[binary-encounter-Bethe (BEB) theory on G0W0 levels//ωB97X-D3(BJ)] gaseous MoCp(CO)(NO), name: carbonyl(cyclopentadienyl)(nitrosyl)molybdenum (remark: not checked against measurements): electron-impact ionization rate coefficient (Maxwellian electrons, kT = 2 eV) = 1.5e-15 m³/s, electron-impact ionization rate coefficient (Maxwellian electrons, kT = 3 eV) = 8.4e-15 m³/s, electron-impact ionization rate coefficient (Maxwellian electrons, kT = 5 eV) = 4.2e-14 m³/s, electron-impact ionization rate coefficient (Maxwellian electrons, kT = 10 eV) = 1.8e-13 m³/s
[binary-encounter-Bethe (BEB) theory on G0W0 levels//ωB97X-D3(BJ)] gaseous Si(O)H2, name: dihydridooxosilicon (remark: not checked against measurements): electron-impact ionization rate coefficient (Maxwellian electrons, kT = 2 eV) = 9.3e-17 m³/s, electron-impact ionization rate coefficient (Maxwellian electrons, kT = 3 eV) = 9.2e-16 m³/s, electron-impact ionization rate coefficient (Maxwellian electrons, kT = 5 eV) = 6.8e-15 m³/s, electron-impact ionization rate coefficient (Maxwellian electrons, kT = 10 eV) = 3.8e-14 m³/s
[binary-encounter-Bethe (BEB) theory on Hartree-Fock orbitals with an ωB97M-V threshold] gaseous RuH2F, name: fluorodihydridoruthenium (remark: not checked against measurements; a species has a lower, rearranged form): electron-impact ionization rate coefficient (Maxwellian electrons, kT = 2 eV) = 1.2e-16 m³/s, electron-impact ionization rate coefficient (Maxwellian electrons, kT = 3 eV) = 1.1e-15 m³/s, electron-impact ionization rate coefficient (Maxwellian electrons, kT = 5 eV) = 7.7e-15 m³/s, electron-impact ionization rate coefficient (Maxwellian electrons, kT = 10 eV) = 4.3e-14 m³/s
[binary-encounter-Bethe (BEB) theory on Hartree-Fock orbitals with an ωB97M-V threshold] gaseous Ni(CO)2(NCMe), name: (acetonitrile)dicarbonylnickel (remark: not checked against measurements; its ionization threshold is unsure): electron-impact ionization rate coefficient (Maxwellian electrons, kT = 2 eV) = 3.5e-16 m³/s, electron-impact ionization rate coefficient (Maxwellian electrons, kT = 3 eV) = 2.2e-15 m³/s, electron-impact ionization rate coefficient (Maxwellian electrons, kT = 5 eV) = 1.3e-14 m³/s, electron-impact ionization rate coefficient (Maxwellian electrons, kT = 10 eV) = 7.4e-14 m³/s
[binary-encounter-Bethe (BEB) theory on G0W0 levels//ωB97X-D3(BJ)] gaseous CrBr4, name: chromium tetrabromide (remark: not checked against measurements): electron-impact ionization rate coefficient (Maxwellian electrons, kT = 2 eV) = 5.8e-16 m³/s, electron-impact ionization rate coefficient (Maxwellian electrons, kT = 3 eV) = 5e-15 m³/s, electron-impact ionization rate coefficient (Maxwellian electrons, kT = 5 eV) = 3.2e-14 m³/s, electron-impact ionization rate coefficient (Maxwellian electrons, kT = 10 eV) = 1.6e-13 m³/s
[binary-encounter-Bethe (BEB) theory on G0W0 levels//ωB97X-D3(BJ)] gaseous SiHMe, name: hydrido(methyl)silicon (remark: not checked against measurements): electron-impact ionization rate coefficient (Maxwellian electrons, kT = 2 eV) = 4.3e-16 m³/s, electron-impact ionization rate coefficient (Maxwellian electrons, kT = 3 eV) = 2.8e-15 m³/s, electron-impact ionization rate coefficient (Maxwellian electrons, kT = 5 eV) = 1.5e-14 m³/s, electron-impact ionization rate coefficient (Maxwellian electrons, kT = 10 eV) = 6.6e-14 m³/s
[binary-encounter-Bethe (BEB) theory on G0W0 levels//ωB97X-D3(BJ)] gaseous Co(acac)3, name: tris(acetylacetonato)cobalt (remark: not checked against measurements): electron-impact ionization rate coefficient (Maxwellian electrons, kT = 2 eV) = 1.6e-15 m³/s, electron-impact ionization rate coefficient (Maxwellian electrons, kT = 3 eV) = 1.1e-14 m³/s, electron-impact ionization rate coefficient (Maxwellian electrons, kT = 5 eV) = 6.8e-14 m³/s, electron-impact ionization rate coefficient (Maxwellian electrons, kT = 10 eV) = 3.5e-13 m³/s
[binary-encounter-Bethe (BEB) theory on G0W0 levels//ωB97X-D3(BJ)] gaseous AsO, name: arsenic monoxide (remark: not checked against measurements): electron-impact ionization rate coefficient (Maxwellian electrons, kT = 2 eV) = 2.3e-16 m³/s, electron-impact ionization rate coefficient (Maxwellian electrons, kT = 3 eV) = 1.5e-15 m³/s, electron-impact ionization rate coefficient (Maxwellian electrons, kT = 5 eV) = 8.6e-15 m³/s, electron-impact ionization rate coefficient (Maxwellian electrons, kT = 10 eV) = 4e-14 m³/s
[binary-encounter-Bethe (BEB) theory on G0W0 levels//ωB97X-D3(BJ)] gaseous Zr(SiH3)(NMe2)3, name: tris(dimethylamido)(silyl)zirconium (remark: not checked against measurements): electron-impact ionization rate coefficient (Maxwellian electrons, kT = 2 eV) = 1.7e-15 m³/s, electron-impact ionization rate coefficient (Maxwellian electrons, kT = 3 eV) = 1.1e-14 m³/s, electron-impact ionization rate coefficient (Maxwellian electrons, kT = 5 eV) = 6.1e-14 m³/s, electron-impact ionization rate coefficient (Maxwellian electrons, kT = 10 eV) = 2.8e-13 m³/s
[binary-encounter-Bethe (BEB) theory on G0W0 levels//ωB97X-D3(BJ)] gaseous MgH(vinyl), name: hydrido(vinyl)magnesium (remark: not checked against measurements): electron-impact ionization rate coefficient (Maxwellian electrons, kT = 2 eV) = 4.3e-16 m³/s, electron-impact ionization rate coefficient (Maxwellian electrons, kT = 3 eV) = 3.1e-15 m³/s, electron-impact ionization rate coefficient (Maxwellian electrons, kT = 5 eV) = 1.8e-14 m³/s, electron-impact ionization rate coefficient (Maxwellian electrons, kT = 10 eV) = 7.8e-14 m³/s
[binary-encounter-Bethe (BEB) theory on Hartree-Fock orbitals with an ωB97M-V threshold] gaseous Si(OMe)3(OAc), name: (acetato)trimethoxysilane (remark: not checked against measurements): electron-impact ionization rate coefficient (Maxwellian electrons, kT = 2 eV) = 2.3e-16 m³/s, electron-impact ionization rate coefficient (Maxwellian electrons, kT = 3 eV) = 2.3e-15 m³/s, electron-impact ionization rate coefficient (Maxwellian electrons, kT = 5 eV) = 1.9e-14 m³/s
[binary-encounter-Bethe (BEB) theory on G0W0 levels//ωB97X-D3(BJ)] gaseous Zr(NMe2)(OH)2, name: (dimethylamido)dihydroxozirconium (remark: not checked against measurements): electron-impact ionization rate coefficient (Maxwellian electrons, kT = 2 eV) = 1.6e-15 m³/s, electron-impact ionization rate coefficient (Maxwellian electrons, kT = 3 eV) = 7.5e-15 m³/s, electron-impact ionization rate coefficient (Maxwellian electrons, kT = 5 eV) = 3.4e-14 m³/s, electron-impact ionization rate coefficient (Maxwellian electrons, kT = 10 eV) = 1.4e-13 m³/s
[binary-encounter-Bethe (BEB) theory on G0W0 levels//ωB97X-D3(BJ)] gaseous ScPhCl2, name: dichloro(phenyl)scandium (remark: not checked against measurements): electron-impact ionization rate coefficient (Maxwellian electrons, kT = 2 eV) = 6.8e-16 m³/s, electron-impact ionization rate coefficient (Maxwellian electrons, kT = 3 eV) = 5.6e-15 m³/s, electron-impact ionization rate coefficient (Maxwellian electrons, kT = 5 eV) = 3.6e-14 m³/s, electron-impact ionization rate coefficient (Maxwellian electrons, kT = 10 eV) = 1.8e-13 m³/s
[binary-encounter-Bethe (BEB) theory on G0W0 levels//ωB97X-D3(BJ)] gaseous CoCl(NH2), name: amidochlorocobalt (remark: not checked against measurements): electron-impact ionization rate coefficient (Maxwellian electrons, kT = 2 eV) = 2.5e-16 m³/s, electron-impact ionization rate coefficient (Maxwellian electrons, kT = 3 eV) = 2e-15 m³/s, electron-impact ionization rate coefficient (Maxwellian electrons, kT = 5 eV) = 1.3e-14 m³/s, electron-impact ionization rate coefficient (Maxwellian electrons, kT = 10 eV) = 6.6e-14 m³/s
[binary-encounter-Bethe (BEB) theory on G0W0 levels//ωB97X-D3(BJ)] gaseous SiMe3(OPh), name: trimethyl(phenoxy)silane (remark: not checked against measurements): electron-impact ionization rate coefficient (Maxwellian electrons, kT = 2 eV) = 7.8e-16 m³/s, electron-impact ionization rate coefficient (Maxwellian electrons, kT = 3 eV) = 6e-15 m³/s, electron-impact ionization rate coefficient (Maxwellian electrons, kT = 5 eV) = 3.8e-14 m³/s, electron-impact ionization rate coefficient (Maxwellian electrons, kT = 10 eV) = 2e-13 m³/s
[binary-encounter-Bethe (BEB) theory on G0W0 levels//ωB97X-D3(BJ)] gaseous AsF5, name: arsenic pentafluoride (remark: not checked against measurements): electron-impact ionization rate coefficient (Maxwellian electrons, kT = 2 eV) = 1.1e-17 m³/s, electron-impact ionization rate coefficient (Maxwellian electrons, kT = 3 eV) = 2.3e-16 m³/s, electron-impact ionization rate coefficient (Maxwellian electrons, kT = 5 eV) = 3.3e-15 m³/s, electron-impact ionization rate coefficient (Maxwellian electrons, kT = 10 eV) = 3e-14 m³/s
[binary-encounter-Bethe (BEB) theory on G0W0 levels//ωB97X-D3(BJ)] gaseous RhCl(CO), name: carbonylchlororhodium (remark: not checked against measurements; a ground state's spin is unsure): electron-impact ionization rate coefficient (Maxwellian electrons, kT = 2 eV) = 3.9e-16 m³/s, electron-impact ionization rate coefficient (Maxwellian electrons, kT = 3 eV) = 3.1e-15 m³/s, electron-impact ionization rate coefficient (Maxwellian electrons, kT = 5 eV) = 1.9e-14 m³/s, electron-impact ionization rate coefficient (Maxwellian electrons, kT = 10 eV) = 9e-14 m³/s
[binary-encounter-Bethe (BEB) theory on G0W0 levels//ωB97X-D3(BJ)] gaseous GeF4(NMe3), name: tetrafluoro(trimethylamine)germanium (remark: not checked against measurements): electron-impact ionization rate coefficient (Maxwellian electrons, kT = 2 eV) = 8.5e-17 m³/s, electron-impact ionization rate coefficient (Maxwellian electrons, kT = 3 eV) = 1.2e-15 m³/s, electron-impact ionization rate coefficient (Maxwellian electrons, kT = 5 eV) = 1.2e-14 m³/s, electron-impact ionization rate coefficient (Maxwellian electrons, kT = 10 eV) = 8.6e-14 m³/s
[binary-encounter-Bethe (BEB) theory on Hartree-Fock orbitals with an ωB97M-V threshold] gaseous Zn(OAc)2, name: bis(acetato)zinc (remark: not checked against measurements): electron-impact ionization rate coefficient (Maxwellian electrons, kT = 2 eV) = 1.5e-16 m³/s, electron-impact ionization rate coefficient (Maxwellian electrons, kT = 3 eV) = 1.5e-15 m³/s, electron-impact ionization rate coefficient (Maxwellian electrons, kT = 5 eV) = 1.3e-14 m³/s
[binary-encounter-Bethe (BEB) theory on G0W0 levels//ωB97X-D3(BJ)] gaseous GeH2(SMe2), name: (dimethyl sulfide)dihydridogermanium (remark: not checked against measurements): electron-impact ionization rate coefficient (Maxwellian electrons, kT = 2 eV) = 1e-15 m³/s, electron-impact ionization rate coefficient (Maxwellian electrons, kT = 3 eV) = 6.1e-15 m³/s, electron-impact ionization rate coefficient (Maxwellian electrons, kT = 5 eV) = 3.1e-14 m³/s, electron-impact ionization rate coefficient (Maxwellian electrons, kT = 10 eV) = 1.3e-13 m³/s
[binary-encounter-Bethe (BEB) theory on G0W0 levels//ωB97X-D3(BJ)] gaseous OiPr, name: isopropoxyl radical (remark: not checked against measurements): electron-impact ionization rate coefficient (Maxwellian electrons, kT = 2 eV) = 1.1e-16 m³/s, electron-impact ionization rate coefficient (Maxwellian electrons, kT = 3 eV) = 1.2e-15 m³/s, electron-impact ionization rate coefficient (Maxwellian electrons, kT = 5 eV) = 9.7e-15 m³/s, electron-impact ionization rate coefficient (Maxwellian electrons, kT = 10 eV) = 5.9e-14 m³/s
[binary-encounter-Bethe (BEB) theory on Hartree-Fock orbitals with an ωB97M-V threshold] gaseous Se(OH)(OtBu), name: (tert-butoxo)(hydroxo)selenium (remark: not checked against measurements): electron-impact ionization rate coefficient (Maxwellian electrons, kT = 2 eV) = 4.5e-16 m³/s, electron-impact ionization rate coefficient (Maxwellian electrons, kT = 3 eV) = 3.2e-15 m³/s, electron-impact ionization rate coefficient (Maxwellian electrons, kT = 5 eV) = 2e-14 m³/s, electron-impact ionization rate coefficient (Maxwellian electrons, kT = 10 eV) = 1.1e-13 m³/s